We ran DFT (r2SCAN) on Lu2ScRhC4 in #12 and found that its density is 9.09 g/cm³, its energy above competing phases is 36 meV/atom, its cohesive energy is 6.62 eV/atom and its states at Fermi level is 0.19 per eV per atom.
When LiMo2S4F in R3m is calculated with r²SCAN+rVV10, the bulk modulus is 55 GPa.
When CuZnGaS3 in #20 is calculated with DFT (r2SCAN), the density is 4.32 g/cm³, the energy above competing phases is 3 meV/atom and the cohesive energy is 3.64 eV/atom.
When CrMnAs2 in #31 is calculated with DFT (PBE), the net moment is 0.99 μB per atom.
We ran DFT (PBE) on Y3InB in Pm-3m and found that its energy of formation is -0.32 eV per atom.
When LiLa2AsO6 in #12 is calculated with DFT (r2SCAN), the density is 6.63 g/cm³ and the cohesive energy is 5.78 eV/atom.
We ran DFT (r2SCAN) on BaCr2F7 in #5 and found that its theoretical least direct gap is 0.49 eV.
When YMnNi2Al2 in P6/mmm is calculated with DFT (PBE), the volume is 15.7 Å³ per atom.